formula, space group, system, theory, remark, result
monoclinic GeSi3C3Sn, C2, "neutral Sn_{Si} (next to 2 C), relative to the pure elements, supercell of 32 atoms", PET-MAD-S 1.6 (machine-learned potential), -, formation energy 2.12 eV
tetragonal Sc3Ni2Ga, P4/mmm, -, GGA-PBEsol, -, bulk elastic modulus 107 GPa
(110)-oriented tetragonal Ti5Ru3 surface, P4/mmm, d_slab = 6.5 Å, GGA-PBEsol, -, specific surface energy 2.49 J/m^2
monoclinic Ag2In3Sn2, C2/m, -, DFT-LDA, doubtful, average DOS within approximately ±0.2 eV of the Fermi level 0.356 states/eV per atom
orthorhombic Rb2CuAuI4Br2, Fmmm, -, GGA-PBEsol, -, V/N 34.8 Å3/atom
hexagonal YAu2Al3, P6/mmm, "neutral Au_{i}, periodic cell with 54 atoms", r2SCAN meta-GGA, -, maximum change in position of a host atom 0.620 Å
monoclinic Sn2S3Te, C2/m, "ultrathin sheet, 2-layer-thick film", HSE06+D3, -, EA 5.08 eV
orthorhombic SrAu2Zn2, Cmme, "Ag_{Zn} (4-fold site), substitution level 1/12", WC, -, average DOS within approximately ±0.4 eV of the Fermi level 0.405 states/eV per atom
Ce6Ge3Br4Cl2, C2/m, -, r²SCAN+D3(BJ), -, formation energy -1.70 eV/atom
rhombohedral BaSrCd2, R3m, -, r²SCAN+SOC, -, average DOS within approximately ±0.4 eV of the Fermi level 0.893 states/eV per atom
monoclinic Co2Ag2Cu3, C2/m, -, EAM (force field), doubtful: it relaxed to a cell whose proportions differ from the given one's by over 8%, Hill-averaged shear modulus GH 25.05 GPa; isotropic Young's modulus in the Voigt–Reuss–Hill (VRH) scheme 70.39 GPa; ν_VRH 0.405; polycrystalline longitudinal sound velocity 4.129 km/s; polycrystalline transverse sound velocity 1.649 km/s; Debye temperature from elastic constants 233.6 K
orthorhombic SrNiZnGe2, F222, -, r2SCAN meta-GGA, -, Debye temperature from elastic constants 328.7 K
orthorhombic Ba2MgAs2, Cmc2_1, -, GGA-PBEsol, without LO-TO splitting, highest phonon wavenumber at q = 0 (without LO–TO splitting) 253 1/cm
hexagonal TiIrGe, P-6m2, "Sb_{Ge}, substitution level 1/12", r²SCAN+D3(BJ)+SOC, -, average DOS within approximately ±0.4 eV of the Fermi level 0.591 states/eV per atom
trigonal Bi6Cu2SiGeSe14, P3, -, MS-B86bl, doubtful: it includes the strain energy of another functional's geometry, mixing enthalpy with respect to P63 Bi3CuSiSe7 and P63 Bi3CuGeSe7 0.173 meV atom⁻¹
monoclinic Hf3ZrN2, C2/m, "O_{N} (next to 4 Hf and 2 Zr), substitution level 1/12", HSE06 hybrid DFT, -, average DOS within approximately ±0.4 eV of the Fermi level 0.483 states/eV per atom